First-principles data

According to HSE06 ΔSCF on r2SCAN+rVV10 geometries, a surface Si atom (bonded to 3 N, and to O of the adsorbate; 0.3 Å below the adsorbate-free surface's top heavy atom) beside reacted HCOOH (split into OH (on Si) and CHO (on N and Si)) on bare β-Si3N4 (0001) surface (coverage 0.67 per nm²) (remark: its lab check passed, but had no case like this; the surface is metastable, as it has a lower form; other products may be lower) has a Si 2p3/2 core-level binding energy (CLBE, from the surface's pre-adsorption vacuum level, aligned to one measured peak) of 107.11 eV and a binding energy offset of the silicon 2p3/2 photoemission peak from the substrate's own peak of 0.30 eV.

At the r2SCAN ΔSCF on r2SCAN+rVV10 geometries level, a surface Si atom (bonded to H and 2 Si; level with the adsorbate-free surface's top heavy atom) beside adsorbed atomic F on Si(100)-(2×1), with one H on each dimer atom (coverage 0.85 per nm²) (remark: its lab check passed, but had no case like this; a bond of the surface opens) shows a Si 2p3/2 core-level binding energy (CLBE, from the surface's pre-adsorption vacuum level, aligned to one measured peak) of 104.06 eV, a binding energy offset of the silicon 2p3/2 photoemission peak from the substrate's own peak of 0.21 eV, a Si 2p3/2 core-level shift excluding final-state screening, relative to the same line of the substrate of 0.10 eV and a final-state component of the Si 2p3/2 CLS (referenced to the substrate line) of 0.11 eV.